Calculated properties

According to vdW-DF2, trigonal TiV2S4Se2 (P-3m1, no. 164) has an electronic DOS in a window of about ±0.2 eV centered on the Fermi energy of 0.480 states/eV per atom, a spin polarisation near the Fermi level of 70.19 % and a highest spin magnetic moment among all atomic sites of 1.140 μB. According to r2SCAN meta-GGA, cubic In3VSe4 (I-43m, no. 217) has a volume per atom of 28 A^3/atom. According to MACE-MPA-0 (machine-learned potential), trigonal Cd3Zn5S6Se2 (P3m1, no. 156) has a K_0 of 56 GPa. At the PET-OMAD-S (machine-learned potential) level, Pb2CaAsBr2Cl (P4/mmm) (on the lattice of Pb2CaSbBr2Cl) (remark: without LO-TO splitting) shows a highest phonon wavenumber at q = 0 (without LO–TO splitting) of 127 cm^-1.